Calculated properties

Within DFT-HSE06, iron disilicide (FeSi₂) (No. 225) ((111) biaxial strain, ε = +0.5%) is found to have a calculated electronic band gap of 0.00 eV. Experimentally, unstrained FeSi2 (β, Cmce) has a band gap of 0.86 eV (quasidirect). GaAl₂Bi₃ (No. 156) (in the unit cell of GaAl₂Sb₃) was studied in DFT-r2SCAN, where its calculated electronic band gap equals 0.00 eV. ordered Sc₀.₂₅Al₀.₇₅N (No. 38) (Amm2-ordered) was studied in DFT-HSE06, where its calculated electronic band gap equals 4.16 eV. Fe₂Ga₂Se₅ (No. 164) was studied in rVV10 (remark: not the ground state; doubtful: the run may have ended in a false, metastable or unconverged electronic or spin state), where its calculated electronic band gap equals 0.00 eV. InGa₄PAs₄ (No. 160) was studied in GW (G0W0 from r²SCAN), where its calculated electronic band gap equals 1.06 eV. Within rev-vdW-DF2, GaSiTe₃ (No. 12) (remark: doubtful: the gap is so narrow that the bands may be crossed or inverted) is found to have a calculated electronic band gap of 0.09 eV. ordered Ge₁.₅Si₀.₅C (No. 44) (pressurized to 5 GPa) was studied in DFT-HSE06, where its calculated electronic band gap equals 0.00 eV. Within DFT-HSE06, NpPd2Si2 (I4/mmm) (+2.4% biaxial strain in the (110) plane) (remark: not the ground state) is found to have a calculated electronic band gap of 0.00 eV. Within DFT-HSE06, bismuth monotelluride (BiTe) (No. 194) is found to have a calculated electronic band gap of 0.00 eV. NbPtS2Se2 (Cm) was studied in HSE06+D3(BJ), where its calculated electronic band gap equals 0.00 eV. Within DFT-HSE06, NaNbS₂ (No. 187) is found to have a calculated electronic band gap of 0.99 eV. Within DFT-r2SCAN, CoPtV₂Si₄ (No. 6) (remark: doubtful: it relaxed to a cell whose proportions differ from the given one's by over 8%) is found to have a calculated electronic band gap of 0.00 eV. Cu₂ZrTe₃ (No. 11) was studied in HSE12s, where its calculated electronic band gap equals 0.39 eV. ScAuAl (No. 190) ((101̄0) biaxial strain, ε = +1.6%) was studied in SG4, where its calculated electronic band gap equals 0.00 eV. Within DFT-HSE06, LaMoN₃ (No. 11) ((001) biaxial strain, ε = +2%) is found to have a calculated electronic band gap of 2.41 eV. Within DFT-HSE06, coffinite (uranium(IV) silicate) (remark: doubtful) is found to have a calculated electronic band gap of 2.74 eV. Within DFT-HSE06, Tl2GaAl2N5 (I-4m2) is found to have a calculated electronic band gap of 0.70 eV. C4H6O2 (P21/c) (at 1.5 GPa) was studied in GW (G0W0 from PBE), where its calculated electronic band gap equals 8.36 eV. Ag₄CuCl₅ (No. 160) (ε_biax = +2.4% in the (0001) plane, all other strains zero) was studied in DFT-HSE06, where its calculated electronic band gap equals 2.08 eV. CN (Pnnm) was studied in HSE03, where its calculated electronic band gap equals 5.09 eV. NbAu2 (P6/mmm) (+2% biaxial strain in the (0001) plane) was studied in DFT-HSE06, where its calculated electronic band gap equals 0.00 eV. Within DFT-HSE06, Zr6FeSb2 (P-62m) is found to have a calculated electronic band gap of 0.00 eV. Within r²SCAN+D3(BJ), PtTa₂S₄Se₂ (No. 12) (pressurized to 3 GPa) is found to have a calculated electronic band gap of 0.00 eV. Ti₃TaTl₂C₂ (No. 156) was studied in DFT-HSE06, where its calculated electronic band gap equals 0.00 eV.